At the r²SCAN level, a Re atom occupying a Mo lattice site in 2H-MoS2 (net magnetization 0 μB (q = +1), 1 μB (q = 0)) (remark: probably too deep; this method missed its lab check) shows a trap level E_t − E_v (1+/0) of 0.81 eV and a trap depth E_c − E_t (1+/0) of 0.18 eV.
At the HSE level, Be on Mo's site in 2H-MoTe2 (P63/mmc) shows a lowest thermodynamically stable charge state of -2 e.